crystal; symmetry; case; method; volume [Å3/atom]
Al5AuMoTa; Pmm2, #25; (100) in-plane biaxial strain of +1%; HSE06; 15.7
Cl3Si; R-3, #148; (0001) in-plane biaxial strain of -1.6%; PET-MAD-S 1.6+D3(BJ) (machine-learned potential); 27.8